DFT results

1. monoclinic Ir₂PtGe₄ in C2/m: r2SCAN states at the Fermi level per eV per atom of its element (Ir 5d) 0.27, states at the Fermi level per eV per atom of its element (Pt 5d) 0.12, states at the Fermi level per eV per atom of its element (Ge 4s) 0.028, states at the Fermi level per eV per atom of its element (Ge 4p) 0.23
2. monoclinic Na₃Cd₂SbO₆ in C2/m, 121Sb Mössbauer parameters: r2SCAN isomer shift against InSb (Sb) 7.36 mm/s, quadrupole coupling (Sb) 0.90 mm/s, field gradient Vzz (Sb) -2.05 ×10²¹ V/m², field gradient's asymmetry (Sb) 0.49
3. BaRu2Ge2 in I4/mmm: r2SCAN states at the Fermi level 0.37 per eV per atom
4. tetragonal Hf₅TiRu₄ in P4/mmm: r2SCAN bulk modulus 172 GPa
5. La4MgPt in F-43m: r2SCAN mean Bader basin volume (La) 31.5 Å³, mean Bader basin volume (Mg) 31.3 Å³, mean Bader basin volume (Pt) 33.8 Å³
6. monoclinic Ag₅SF₅ in C2/m: r2SCAN resistivity times mean free path along worst axis 118 ×10⁻¹⁶ Ω m²
7. hexagonal ScRh₆Si₄ in P-6m2: r2SCAN theoretical band gap 0.0 eV
8. InGa2Sn in Pmmn: r2SCAN interband ε2 (0.5 eV) 181, interband ε2 (0.75 eV) 88, interband ε2 (1 eV) 56, interband ε2 (1.25 eV) 42, interband ε2 (1.5 eV) 36, interband ε2 (2 eV) 20
9. tetragonal Ba₈Sb₅Br in I-4: r²SCAN+rVV10 volume 40 Å³/atom
10. LaVO2(IO3)4·H2O in P21: r²SCAN shifted to the HSE06 gap onset of direct absorption at 1 per μm 4.45 eV, theoretical onset above band gap 0.05 eV, onset of direct absorption at 10 per μm 4.82 eV, direct absorption at 589 nm 0.00 per μm, efficiency of an ideal solar cell 0.5 μm thick by direct absorption 0.0 %
11. monoclinic YAu₂(SO₄)₄ in C2/m: HSE06 sizes of the largest moments within atomic spheres (Au) 0.55 μB
12. orthorhombic ZnVO(AsO₄) in Pnma: r2SCAN distance to the next valence band of its spin 0.00 eV